First-principles data

We ran transition-state theory on HSE06-D3(BJ)//r2SCAN+rVV10 on the reaction O-H* + CoCp2 → O-Co(C5H5)* + CpH (CoCp2 = bis(cyclopentadienyl)cobalt) at a full inhibitor layer of (dimethylamino)trimethylsilane (bound by SiMe3(NMe2) + H* → SiC3H9* + C2H7N; 0.7 per nm²) on methylated amorphous SiO2 with 2.8 Si-CH3/nm² and 1.4 OH/nm² (model of SiOCH) (10 Pa gas pressure, 1.45 nm² cell) (remark: not checked against measurements; its electronic state is in doubt; one patch of a glass that a learned potential made; the slab may have a lower form; with estimated vibrations) and found that its Arrhenius activation energy of desorption of the gaseous product (250 °C) is 0.84 eV and its log10 of the rate constant of desorption of the gaseous product in s⁻¹ (250 °C) is 11.1.